DFT results

- single Br atom inserted into amorphous W2N, in one cell, at the highest saddle of the easiest endless path, with nearby atoms W 2.37, W 2.38, W 2.43, N 2.46, N 2.50, W 2.92, W 3.00 Å away, without zero-point energy: PBEsol on rescaled r2SCAN geometries (remark: not checked against measurements; a site's energy may be too low, if the glass itself settled; the glass itself settled at a saddle, which makes this unsure; a most stable site has a host atom moved to another place, and a lower one may have been missed; an unconverged hop may be higher; for H in metallic glasses such barriers are mostly above the measured ones; a learned potential made the glass) diffusion activation energy 4.22 eV
- an extra C atom in amorphous TiSi, in one cell, at the highest saddle of the easiest endless path, with nearby atoms Si 1.89, Ti 1.99, Ti 2.00, Ti 2.08 Å away, without zero-point energy: PBEsol on rescaled r2SCAN geometries (remark: not checked against measurements; a site's energy may be too low, if the glass itself settled; a most stable site has a host atom moved to another place, and a lower one may have been missed; for H in metallic glasses such barriers are mostly above the measured ones; a learned potential made the glass) diffusion activation energy 2.30 eV
- single O atom inserted into amorphous W2C, mean over cells, without zero-point energy: PBEsol on rescaled r2SCAN geometries (remark: not checked against measurements; an unconverged hop may be higher; a most stable site has a host atom moved to another place, and a lower one may have been missed; for H in metallic glasses such barriers are mostly above the measured ones; a learned potential made the glass) diffusion activation energy 2.77 eV